{"compound": "CH2CHCHCCH2* → CH2CCHCCH2* + H* on Mo(111)", "method": "RPBE//rev-vdW-DF2", "remark": "not checked against measurements", "reaction energy (each species adsorbed separately) [eV]": -0.25}
{"compound": "SiH2CH3* → SiHCH3* + H* on Cu(111)", "method": "RPBE//rev-vdW-DF2", "remark": "not checked against measurements", "reaction energy (each species adsorbed separately) [eV]": 0.06}
{"compound": "clean Ru(0001)", "system": "reaction [C4H10O3P]H* + HfCl4 → [C4H10O3P]HfCl3* + HCl at a full inhibitor layer of butylphosphonic acid (bound by BuPO3H2 → PC4H10O3* + ½ H2; 5.7 per nm²), less one molecule per cell,, cell footprint 1.57 nm²", "method": "optB88-vdW//r2SCAN+rVV10", "remark": "not checked against measurements; the reference layer relaxed to a lower form", "reaction energy (from the separated reactants to the adsorbed products) [eV]": -1.86, "reaction energy (from the separated reactants to the separated products) [eV]": -1.43}
{"compound": "surface reaction CHCHCHCHCHCHCHC_ads → CHCHCHCH_ads + CHCHCHC_ads at the Al-terminated (001) surface of θ-CuAl2", "method": "r2SCAN+rVV10//rev-vdW-DF2", "remark": "not checked against measurements", "reaction energy (each species adsorbed separately) [eV]": 0.35}
{"compound": "formation of cyclo[CH(SiI2)CHCHCHCH]* and I* from cyclo[CH(SiI3)CHCHCHCH]* on the Si termination of PtSi(011) (lattice constants b < a < c)", "method": "r2SCAN+rVV10//rev-vdW-DF2", "remark": "not checked against measurements", "reaction energy (each species adsorbed separately) [eV]": -1.34}
{"compound": "the reaction (Cp)* → cyclo[CCHCHCHCH]* + H* on Co(0001)", "method": "r2SCAN+rVV10//rev-vdW-DF2", "remark": "not checked against measurements", "reaction energy (each species adsorbed separately) [eV]": 0.69}
{"compound": "MoO2Cl* → MoOCl* + O* on the Si-terminated tetragonal MoSi2(112) surface", "method": "rev-vdW-DF2", "remark": "this method puts whole depositions too far uphill; the surface itself rearranges", "reaction energy (each species adsorbed separately) [eV]": -0.12}
{"compound": "reaction Ti(C6H6)* → Ti* + C6H6* on Si-terminated C54-TiSi2(111)", "method": "r2SCAN+rVV10//rev-vdW-DF2", "remark": "this method puts whole depositions too far uphill", "reaction energy (each species adsorbed separately) [eV]": 1.49}
{"compound": "H-terminated Si(001)-(2×1) under −3.0% in-plane strain", "system": "reaction Sn (second layer) + Si (top layer) → Sn (top layer) + Si (second layer) (direct exchange between the top two layers; the two bonded atoms swap places directly, with no adatom or vacancy to help), cell cross-section 2.22 nm² parallel to the surface", "method": "HSE06-D3(BJ)//r2SCAN+rVV10", "remark": "not checked against measurements", "reaction energy [eV]": -0.07}
{"compound": "reaction Rh(EtCp)(cod)* + H* → Rh(cod)* + EtCpH* on Rh(111)", "system": "EtCpH: 1-ethylcyclopentadiene, cod: 1,5-cyclooctadiene", "method": "RPBE//rev-vdW-DF2", "remark": "this method puts whole depositions too far uphill", "reaction energy (each species adsorbed separately) [eV]": -0.87}
{"compound": "Ir(CH2CHCH2)2(ads) → Ir(CH2CHCH2)(ads) + CH2CHCH2(ads) on mixed-terminated (Al/Ir) IrAl(110)", "method": "r2SCAN+rVV10//rev-vdW-DF2", "remark": "this method puts whole depositions too far uphill; a bond is so stretched that an adsorbate may be little more than its pieces", "reaction energy (each species adsorbed separately) [eV]": -0.27}
{"compound": "bare W(110)", "system": "reaction MoO2Cl2 → MoOCl2* + O* at a full inhibitor layer of 3-hexyne (bound by hexyne → C6H9* + ½ H2; 3.4 per nm²), 1.48 nm² cell", "method": "optB88-vdW//r2SCAN+rVV10", "remark": "not checked against measurements", "reaction energy (from the separated reactants to the adsorbed products) [eV]": -2.86}
{"compound": "α-cristobalite SiO2(101) with 4.9 single silanols per nm²", "system": "reaction O-MoOCl3* + H → O-MoOCl2* + HCl (ligand's removal by a hydrogen atom; following O-H* + MoOCl4 → O-MoOCl3* + HCl; the grafted Mo is bonded to one O of the surface), 1.63 nm² cell", "method": "HSE06-D3(BJ)//r2SCAN+rVV10", "remark": "not checked against measurements", "reaction energy (from the separated reactants to the separated products) [eV]": -2.39}
{"compound": "a-Si3N4 with an areal density of 4.3 per nm² for NH2 and 4.3 per nm² for NH", "system": "reaction N-[C3H7Cl2Si]* + HfCl4 → N-HfCl3* + [C3H7Cl2Si]Cl at a full inhibitor layer of trichloro(propyl)silane (bound by Si(nPr)Cl3 + H* → SiC3H7Cl2* + HCl; 2.6 per nm²), cell footprint 1.16 nm²", "method": "ωB97M-V//r2SCAN+rVV10", "remark": "not checked against measurements; its edge-sharing tetrahedra may be unusually reactive; one patch of a glass that a learned potential made; the slab has a lower form", "reaction energy (from the separated reactants to the adsorbed products) [eV]": 0.23, "reaction energy (from the separated reactants to the separated products) [eV]": 0.87}
{"compound": "reaction Al(CH3CH(CH2)CH3)(acac)* → Al(acac)* + CH3CH(CH2)CH3* on Al-terminated RuAl(100)", "system": "acac: acetylacetonate", "method": "optB88-vdW//rev-vdW-DF2", "remark": "this method puts whole depositions too far uphill", "reaction energy (each species adsorbed separately) [eV]": 0.74}
{"compound": "BO_ads → B_ads + O_ads on tetragonal-phase WSi2(112), Si-terminated", "method": "r2SCAN+rVV10//rev-vdW-DF2", "remark": "not checked against measurements; an adsorbed atom has sunk below the surface; the surface itself rearranges", "reaction energy (each species adsorbed separately) [eV]": 0.26}